DFT results

LAK on r²SCAN geometries run on amorphous indium gallium zinc oxide with an atomic ratio of In:Ga:Zn = 3:1:2, In atom (bonded to 6 O at 2.15 to 2.30 Å), no defects, quench #3 (remark: such values missed their lab check, which had only other elements; a learned potential made the glass) finished: ¹¹⁵In quadrupolar coupling constant C_Q = 146 MHz
r²SCAN+rVV10 run on a-MoO3 with 4.1 OH/nm² (Mo native oxide model), reaction Hf(NMe2)4 → Hf(NMe2)3* + NMe2* (Hf(NMe2)4 = tetrakis(dimethylamido)hafnium) at a full inhibitor layer of acetic acid (bound by AcOH + OH* → C2H3O2* + H2O; 4.1 per nm²), less one molecule per cell,, surface cell area 1.46 nm² (remark: not checked against measurements; from a constrained structure, not a true saddle; its electronic state is in doubt; one patch of a glass that a learned potential made; the reference layer relaxed to a lower form) finished: energy barrier with respect to the adsorbed state = 0.53 eV
DLPNO-CCSD(T)/CBS//B3LYP-D4 plus ωB97M-V/SMD solvation run on HF2⁻ attack on SiH3-Br in water leading to Si–Br cleavage, extra explicit waters: 3, etchant: 1 M, mechanism: associative, path: alternative to the lowest found (remark: this method missed its lab check; rough, as a constrained structure stands in for a saddle) finished: activation free energy at 25 °C (largest rise from the reactants or any earlier minimum) = 32.1 kJ mol⁻¹
r²SCAN on HSE06 geometries run on low quartz (silicon(IV) oxide), complex formed by Sn on the Si site and a native O interstitial, charge +2, spin 1, about C1 symmetry, nucleus: O with 1 Si at 1.62 Å and 1 Sn at 1.94 Å, 2.61 Å from the atom with the most spin finished: ¹⁷O quadrupole coupling constant = -5.52 MHz, integrated spin magnetization in the atom's Voronoi volume = 0.035 electrons
transition-state theory on HSE06-D3(BJ)//r²SCAN+rVV10 run on amorphous Si3N4 with 4.3 NH2 and 4.3 NH per nm², reaction N-[C2H6ClSi]* + MoO2Cl2 → N-MoOCl2(O[C2H6ClSi])* at a full inhibitor layer of dichlorodimethylsilane (bound by SiMe2Cl2 + H* → SiC2H6Cl* + HCl; 2.6 per nm²), less one molecule per cell,, 1.16 nm² cell, gas at 10 Pa (remark: not checked against measurements; its edge-sharing tetrahedra may be unusually reactive; one patch of a glass that a learned potential made; the slab has a lower form; with estimated vibrations) finished: log k (base 10, k in s⁻¹) for the surface reaction from the adsorbed state at 400 °C = -8.5
RPBE//r²SCAN+rVV10 run on initially bare cubic TaN(100), after replacing 2.6 N per nm² by O, removal of one surface atom as TaO2(g), 0.77 nm² supercell (remark: not checked against measurements; a rebuilt layer, which a real surface needn't reach; an upper bound; r2SCAN+rVV10's magnetism here may be an artefact; the starting surface has a lower form) finished: removal energy of the most easily removed site found, with surface species providing any ligands = 5.23 eV
RPBE run on copper (Fm-3m), under uniaxial tension along [111], all other stress components relaxed (remark: past the first instability in r2SCAN) finished: tensile Cauchy stress σ at a strain of 12.5% = 15.6 GPa, tensile Cauchy stress σ at a strain of 15% = 17.0 GPa, tensile Cauchy stress σ at a strain of 17.5% = 18.0 GPa, tensile Cauchy stress σ at a strain of 20% = 18.5 GPa, tensile Cauchy stress σ at a strain of 22.5% = 18.7 GPa, tensile Cauchy stress σ at a strain of 25% = 18.6 GPa
r²SCAN with HSE06 band edges run on zinc-blende GaAs (F-43m), Ru on Ga's site (remark: unreliable, as a larger cell changes the relaxation energy greatly) finished: average phonon energy for electron capture in charge state +1 = 22 meV
ωB97M-V//ωB97X-D3(BJ) run on the gas-phase dissociation AlF(NH2)2⁻ → Al(NH2)2⁻ + F (remark: not checked against measurements; the ion is at best metastable) finished: 0 K dissociation energy = 5.55 eV
optB88-vdW//rev-vdW-DF2 run on the reaction CH3CO* → CH3C* + O* on Ru(10-11) (remark: the same calculation in rev-vdW-DF2 missed its lab check) finished: transition-state energy relative to the adsorbed reactant = 0.52 eV
ωB97M-V/C-PCM//B3LYP-D4 run on aqueous cleavage of the Si-Si bond of SiH2(OH)-SiH2PH2 (a cluster model of phosphorus-doped silicon) by OH⁻, associative pathway, 3 additional explicit waters, etchant concentration 1 mol/L (remark: this method missed its lab check) finished: activation free energy at 25 °C (largest rise from the reactants or any earlier minimum) = 45.7 kJ mol⁻¹, log₁₀(k_TST/s⁻¹) per bond (25 °C, [etchant] = 1 M) = 4.8
optB88-vdW//rev-vdW-DF2 run on WH2(cyclo[CCHCHCHCH])Cp adsorbed on W(110) (remark: the same calculation in rev-vdW-DF2 missed its lab check) finished: energy of formation from W(s), CH4(g) and H2(g) = 7.22 eV
HSE06 run on H_i near the a-Al2O3/a-InGaZn4O7 interface, site in a-Al2O3 at 3.9 Å from interface no. 1, bound to 1 O in the +1 state and to 2 Al in the -1 state (remark: one site in one model) finished: net spin magnetic moment in charge state 0 = 1 Bohr magnetons, IAO-based partial atomic charge on H at total charge 0 = 0.04 e, Hirshfeld spin on the main spin-bearing atom, H, q = 0 = 0.31 Bohr magnetons
LAK on r²SCAN geometries run on amorphous In-Zn oxide (In:Zn = 5:1), H atom (of a hydroxyl; nearest O at 0.990 and 1.88 Å; its O has In at 2.26 Å (which has 6 O), In at 2.32 Å (5 O), In at 2.41 Å (6 O)) at interstitial H (charge +1; as a hydroxyl; nearest metals In at 2.6 Å, In at 2.7 Å, In at 2.9 Å, In at 3.0 Å and In at 3.2 Å) (remark: such values missed their lab check, which had only other elements; a learned potential made the glass) finished: nuclear quadrupole coupling constant C_Q of ²H = 0.223 MHz, asymmetry parameter η of the electric field gradient tensor = 0.10
binary-encounter-Bethe (BEB) theory on Hartree-Fock orbitals with an ωB97M-V threshold run on gaseous Y(iPr-fmd)2, name: bis(N,N'-diisopropylformamidinato)yttrium (remark: not checked against measurements; Hartree-Fock's electronic state may differ from DFT's) finished: σ_max (total electron-impact ionization) = 47.7 Å², electron energy at which the ionization cross section peaks = 74 eV
HSE06 on r²SCAN geometries run on amorphous In-Ga oxide (In:Ga = 1:1), In atom (neighbours O at 2.13, 2.13, 2.24, 2.30 and 2.37 Å; H at 1.88 Å; nearest metal In at 3.15 Å; 1.88 Å from the defect) at an O vacancy holding one H (charge +1; as H on metal; the missing O was bonded to 2 In and 1 Ga; nearest metals In at 1.8 Å, In at 2.0 Å, Ga at 2.8 Å, In at 3.6 Å and Ga at 3.7 Å) (remark: such values missed their lab check, which had only other elements; a learned potential made the glass; includes a lasting rearrangement of the glass; the sign means little, as η is near 1) finished: ¹¹⁵In quadrupolar coupling constant C_Q = 231 MHz, asymmetry parameter η of the electric field gradient tensor = 0.97